{"compound": "the aqueous cleavage of the Si-O bond of Si(OSiH3)(OH)F-OSiH3 (a cluster model of SiO2) by HF with HCl", "system": "3 further explicit waters, etchant at 1 mol/L, its parts already together, associative path", "method": "ωB97M-V/C-PCM//B3LYP-D4", "remark": "this method missed its lab check; in ωB97M-V/SMD it lies below a neighboring minimum, so is no barrier from that side", "Gibbs free energy of the second transition state (H transfer) relative to the separated reactants at 25 °C [kJ/mol]": 44.4}
{"compound": "(101) surface of α-cristobalite SiO2 with 4.9 Q³ silanols/nm²", "system": "band of the Si-O stretch of OH bonded to Si (mixed with the bend of OH bonded to Si; motion of the slab's own bonds; the lower in wavenumber of 2 such; 2 modes per cell) at the reacting site before the step O-MoOCl3* + NH3 → O-MoOCl2(NH2)* + HCl (earlier: MoOCl4 binds at O-H and loses Cl as HCl), simulation cell of 1.6 nm²", "method": "rev-vdW-DF2", "d_avg of the bonds involved in the stretching mode [angstrom]": 1.645}
{"compound": "amorphous In-Ga oxide (In:Ga = 2:1)", "system": "O atom (bonded to 2 In and 1 Ga; 2.60 Å from the defect) at an O vacancy holding one H (charge -1; as H on metal; the missing O was bonded to 2 In and 1 Ga; nearest metals Ga at 1.6 Å, In at 1.9 Å, In at 2.4 Å, In at 3.1 Å and Ga at 3.1 Å)", "method": "HSE06 on r2SCAN geometries", "remark": "such values missed their lab check; a learned potential made the glass; metals trap two of the electrons, and in HSE06 such forms are almost never as stable as charge +1; the sign means little, as η is near 1", "¹⁷O quadrupolar coupling constant C_Q [MHz]": 4.29}
{"compound": "tetragonal CuAl2 (copper dialuminide)", "space_group": "I4/mcm, #140", "system": "vacancy-mediated migration of niobium, occupying the Al lattice site, associated with a missing Al atom", "method": "RPBE on r2SCAN geometries", "remark": "not checked against measurements", "impurity–vacancy binding energy (positive if attractive) [eV]": 0.81}
{"compound": "surface-hydroxylated m-HfO2(001) (7.6 OH_br/nm²)", "system": "C atom (in C11H24N3Zr; bonded to H and 2 C; one of 4 alike) of reacted ZrCp(NMe2)3 (turned into C11H24N3Zr (with H from the slab, on Hf and O)), θ = 0.95 nm⁻²", "method": "HSE06 ΔSCF on r2SCAN+rVV10 geometries", "remark": "its lab check passed, but had no case like this; other products may be lower", "C 1s core-level binding energy (CLBE, from the surface's pre-adsorption vacuum level, aligned to one measured peak) [eV]": 288.65}
{"compound": "the reaction Mo((CH3)3CN)2Cl2* → Mo((CH3)3CN)2Cl* + Cl* on Mo(110) precovered with 9.1 NH per nm²", "system": "1.75 nm² cell", "method": "harmonic transition-state theory on optB88-vdW//rev-vdW-DF2", "remark": "the same calculation in rev-vdW-DF2 missed its lab check on clean surfaces' barriers; the layer has a lower arrangement that the search missed; the barrier may be far too high, as the path may not begin at the reactant's lowest pose; no saddle was found on the path; may be too fast, as any rise to the separated fragments isn't counted", "log10 γ (reaction probability per gas-phase collision with the surface, no blocking by the layer, 300 °C)": 0.0}
{"compound": "[WOF4(H2O)]- in aqueous media", "system": "distorted octahedral, S = 1/2", "method": "B3LYP-D4/C-PCM with no outer waters", "max. harmonic vib. freq. [1/cm]": 3823}
{"compound": "diamond cubic silicon", "space_group": "Fd-3m, #227", "system": "zinc at a substitutional site paired with the carbon interstitial, total spin moment of 0 μB in the 0 charge state and 1 μB in the -1 charge state, with a metastable structure in the -1 charge state", "method": "HSE06", "remark": "it has rearranged away from the named sites; the same atoms are lower as another defect; one charge would lose its carrier to a band; from an extrapolated curve; such barriers missed their lab check, and real ones can be far lower", "Marcus electron-capture barrier, q = 0 [eV]": 0.06}
{"compound": "amorphous In-Ga-Zn oxide (In:Ga:Zn = 2:1:2)", "system": "O atom (bonded to 3 In and 1 Zn at 2.03 to 2.40 Å), defect-free, quenched sample 7", "method": "LAK on r2SCAN geometries", "remark": "such values missed their lab check; a learned potential made the glass", "¹⁷O quadrupolar coupling constant C_Q [MHz]": 4.36}
{"compound": "initially bare MgO(100) surface with O replaced by 2 F (8.5 per nm²)", "system": "recoil ejection of MgF4 from the surface, kick along the outward normal to the group MgF4 as a whole with ligands that it shared with its neighbours, which has 1 Mg-O and 6 F-Mg bonds to the surface and whose Mg is outermost, 1.41 nm² cell at 0 K", "method": "r²SCAN", "Mg–O distance (bond to the surface, before recoil) [angstrom]": 2.04, "mean length of its F-Mg bonds to the surface before the kick [angstrom]": 1.99, "pre-kick mean Mg-F bond length in the group [angstrom]": 2.00, "net charge of the group from Bader analysis before the impulse [e]": -1.75, "Bader charge on the kicked Mg atom before the kick [e]": 1.71, "mean Bader charge on the bonded Mg neighbors before the kick [e]": 1.70}
{"compound": "baddeleyite (zirconium dioxide)", "system": "substitutional magnesium impurity at the zirconium site paired with a substitutional nitrogen impurity at the oxygen site, charge +2, spin 1/2, on the O site with 3 Zr at a mean 2.09 Å, about C1 symmetry, nucleus: Zr with 7 O at 2.04 to 2.47 Å, 3.54 Å from the atom with the most spin", "method": "PBEsol on HSE06 geometries", "remark": "the isotropic part is numerically unsure by about 3 MHz; the isotropic part lacks core polarization", "⁹¹Zr Fermi contact term A_iso [MHz]": -4.88}
{"compound": "tetragonal HfSiO4 (hafnium orthosilicate)", "space_group": "I41/amd, #141", "system": "silicon on the hafnium site paired with an oxygen vacancy defect, charge +1, spin 1/2, about Cs symmetry, nucleus: O with 1 Si at 1.62 Å and 2 Hf at 2.12 to 2.28 Å, 1.62 Å from the atom with the most spin, mean of 2 alike", "method": "HSE06", "remark": "this charge is never the stable one", "smallest-magnitude principal value of the ¹⁷O hyperfine tensor [MHz]": -24.3, "¹⁷O A-tensor eigenvalue of intermediate magnitude [MHz]": -25.0, "¹⁷O A-tensor eigenvalue of largest magnitude [MHz]": -52.8, "A_iso^core(¹⁷O) [MHz]": 7.07}
{"compound": "an extra W atom in organosilicate glass (SiCOH) with CH2 as a quarter of its bridges", "system": "charge +3, Fermi level at mid-gap, mean over cells' lowest sites", "method": "PBEsol on r2SCAN geometries", "remark": "not checked against measurements; the glass is a bond-switching model", "solution energy relative to bulk W [eV]": 11.18, "solution energy with a gas-phase W atom as reference [eV]": 2.04}
{"compound": "INT2 of the aqueous Si–Ge bond cleavage in the SiH3–GeH3 cluster (SiGe model) by OH⁻ with N(CH3)4⁺", "system": "3 further explicit waters, etchant at 1 mol/L, its parts already together, associative path; at this point: with the bond broken and a new group on the center", "method": "B3LYP-D4/C-PCM", "r(Si–Ge_leaving) [angstrom]": 7.591, "interatomic distance between Si and O in the new bond [angstrom]": 1.651, "bond angle between the newly attached and departing groups [deg]": 35}
{"compound": "4H-SiC", "space_group": "P63mc", "system": "C on Si's site next to F on C's site, 4H polytype, charge 0, spin 1/2, on the hexagonal site of Si and the quasi-cubic site of C, about Cs symmetry, nucleus: Si with 4 C at 1.87 to 2.00 Å, 3.22 Å from the atom with the most spin", "method": "PBEsol on HSE06 geometries", "remark": "the isotropic part lacks core polarization", "A_iso(²⁹Si) [MHz]": -66.8, "anisotropic ²⁹Si hyperfine constant b (A∥ = a + 2b) [MHz]": -7.08}
{"compound": "amorphous Ga-Zn-O with Ga:Zn = 1:1", "system": "O atom (bonded to 2 Ga and 1 Zn; 2.67 Å from the defect) (the higher in coupling of 2 such) at an O vacancy (charge 0; the missing O was bonded to 3 Ga; nearest metals Ga at 1.6 Å, Ga at 1.7 Å, Ga at 2.4 Å, Zn at 3.0 Å and Zn at 3.4 Å)", "method": "LAK on r2SCAN geometries", "remark": "such values missed their lab check; a learned potential made the glass", "¹⁷O quadrupolar coupling constant C_Q [MHz]": 6.42}
{"compound": "gas-phase dissociative electron attachment e⁻ + CoH(iPr-amd) → Co(iPr-amd) + H⁻", "system": "iPr-amd: N,N'-diisopropylacetamidinato", "method": "PBE0-D3(BJ)//ωB97X-D3(BJ)", "remark": "not checked against measurements", "0 K thermochemical limit for the reaction [eV]": 2.48}
{"compound": "the reaction SiCl2CH2CHCH2* → SiClCH2CHCH2* + Cl* on Ni/Si-terminated NiSi(010) (axes b < a < c)", "method": "r2SCAN+rVV10//rev-vdW-DF2", "remark": "not checked against measurements", "ΔE of reaction with adsorbates at infinite separation [eV]": -0.17}
{"compound": "SiH4* on Si-terminated HfSi(210) (cell axes b < c < a)", "method": "rev-vdW-DF2", "adsorption-induced change in zero-point energy [eV]": 0.05, "q_Bader(ads) [e]": -0.58, "ΔΦ (after minus before adsorption) at one adsorbate per 1.07 nm² [eV]": 0.20, "ω_max of the adsorbate (harmonic) [1/cm]": 2121}
{"compound": "pseudomorphic Al0.25Ga0.75N layer on a GaN(0001) substrate", "system": "Ga atom (bonded to 4 N at 1.91 to 1.96 Å; 3.7 Å from the defect's centre; 3.6 Å into the Al0.25Ga0.75N from the interface at the N face (000-1) of GaN) at interstitial H (charge -1; 0.3 Å into the Al0.25Ga0.75N from the interface at the N face (000-1) of GaN) in a stack", "method": "r2SCAN ΔSCF on HSE06 geometries", "remark": "atoms' shifts narrowly missed their lab check; one small model of the interface; the alloy is an ordered stand-in", "ΔEB(Ga 2p) relative to the same atom in the defect-free system [eV]": -0.46}
{"compound": "elementary step CH3CH2I* + * → C2H5* + I* on Pt(111)", "method": "harmonic transition-state theory on rev-vdW-DF2", "remark": "this method missed its lab check on barriers; further bonds break past the saddle", "log10 of the forward rate constant in s⁻¹ at 200 °C": 11.0, "log10 of the forward rate constant in s⁻¹ at 300 °C": 11.2, "log10 of the forward rate constant in s⁻¹ at 400 °C": 11.4, "log10 kb (s⁻¹ per site, unit coverages) at 300 °C": 1.1, "log10 of the fraction of gas-phase collisions with the surface that lead to reaction at 300 °C": 0.0}
{"compound": "bromine transfer to the surface (TiBr4* → TiBr3* + Br*) on Si-terminated C54-TiSi2(111) with an initial I adatom density of 5.9 nm⁻²", "system": "A = 1.36 nm²", "method": "harmonic transition-state theory on RPBE//rev-vdW-DF2", "remark": "the layer has a lower arrangement that the search missed; the layer rearranges into a higher form than its reference, and a lower one may exist; any barrier to entering the layer is left out; only an estimate, as no saddle converged; may be too fast, as any rise to the separated fragments isn't counted", "log10 γ (reaction probability per gas-phase collision with the surface, no blocking by the layer, 300 °C)": -14.0}
{"compound": "Ge dangling bond back-bonded to two Ge and one O near the GeO2/Ge(001) interface", "system": "0.9 Å into the Ge from interface 1, total charge -1, reaction: Ge-H → bare Ge + H in a nearby bond", "method": "r²SCAN", "remark": "one path at one site in one model; a carrier stays in the bands, so the reacting atoms have another charge; not checked against measurements", "reaction energy ΔEr (EFS − EIS) [eV]": 1.25}
{"compound": "otherwise clean A-face InP(111) in the 2×2 reconstruction", "system": "reaction H* + H* → H2(g) (recombinative desorption) at two bonded surface atoms (In-H and P-H), surface supercell of 1.80 nm²", "method": "rev-vdW-DF2//r2SCAN+rVV10", "remark": "not checked against measurements", "E_rxn to fully separated products [eV]": -0.04, "surface reaction energy excluding product desorption [eV]": -0.08, "energy cost of desorbing the gaseous product from the surface [eV]": 0.04}
{"compound": "hexagonal TaN (tantalum mononitride)", "space_group": "P-62m, #189", "system": "carbon interstitial, another low site, C takes a site of N and pushes that atom out, C next to 5 Ta, host N displaced off the lattice sites, 0.02 Å from the nearest ideal N site, displaced host atom 3.7 Å away", "method": "r²SCAN", "Bader charge on C [e]": -1.78, "V_Bader(C) [Å^3]": 10.8}
{"compound": "near-interface dangling-bond defect on a Si atom bonded to three O atoms, in SiO2 on the polar (0001)/(000-1) surfaces of 4H-SiC", "system": "4.6 Å into the amorphous SiO2 from interface 1, the Si face, (0001), of 4H-SiC against SiO2, total charge 0, reaction: Si• + HF → Si-F + H", "method": "r2SCAN+rVV10", "remark": "one path at one site in one model; an end point may not be fully relaxed; not checked against measurements", "reaction energy for infinitely separated reactants and products [eV]": -1.11}
{"compound": "surface reaction RhCl(PF3)2_ads → Rh(PF3)2_ads + Cl_ads on Rh(211) with 5.6 × 10¹⁴ cm⁻² of preadsorbed Al", "system": "A = 1.78 nm²", "method": "RPBE//rev-vdW-DF2", "remark": "an adsorbed state may be short-lived; it may split as it lands", "barrier height from the adsorbed reactant to the transition state [eV]": 0.02}
{"compound": "amorphous In-Ga-Zn oxide (In:Ga:Zn = 5:1:6)", "system": "O atom (bonded to 2 In and 1 Ga at 1.84 to 2.21 Å), defect-free, quenched sample 7", "method": "LAK on r2SCAN geometries", "remark": "such values missed their lab check; a learned potential made the glass", "¹⁷O quadrupolar coupling constant C_Q [MHz]": -5.20}
{"compound": "one N2 molecule on free-standing monolayer 1H-MoS2 with two S vacancies, one in each face and as close as they can be", "system": "at the transition state for passing through", "method": "r2SCAN+rVV10", "remark": "the gas bonds to the opening on its way, and may stay there; the molecule can also react with the sheet", "in-plane dilation Δr of the opening, as the mean displacement of the closest atoms away from the guest [angstrom]": 0.03, "maximum atomic displacement in the sheet [angstrom]": 0.24, "distortion energy of the sheet [eV]": 0.34, "net spin moment [μB]": 0.00}
{"compound": "Ni3Si", "space_group": "Pm-3m", "system": "Co migration by the vacancy mechanism, on Ni's site, paired with a vacancy of Ni, rich limits set by the pure elements or spontaneous vacancies, ignoring other compounds", "method": "r²SCAN", "remark": "this method missed its lab check; an upper bound; diffusion in real samples may be far faster", "Ni-rich activation energy for diffusion via equilibrium vacancies [eV]": 2.69, "Si-rich activation energy for diffusion via equilibrium vacancies [eV]": 2.11}
{"compound": "a shorted capacitor of wurtzite Zn0.67Mg0.33O (0001) between Hf(0001) electrodes", "system": "8 cation planes thick, ordered alloy with zigzag chains of the rarer cation, hcp Hf strained to fit the film, single domain", "method": "PBEsol with a finer k-mesh on r2SCAN+rVV10 geometries", "remark": "the same calculation in r2SCAN+rVV10 missed its lab check; an interface reacted; a band edge is near the Fermi level in r2SCAN+rVV10, so carriers may spill into the film; includes any change in the interface's bonding", "electron barrier with polarization pointing away from the electrode minus that with it pointing toward the electrode [eV]": -0.07}
{"compound": "MoSi2", "space_group": "I4/mmm", "system": "Co migration by the vacancy mechanism, on Si's site, paired with a vacancy of Si", "method": "optB86b-vdW on r2SCAN geometries", "remark": "the same calculation in r2SCAN missed its lab check; may not be converged with the cell's size; an upper bound", "activation energy of diffusion at a fixed vacancy concentration [eV]": 0.49}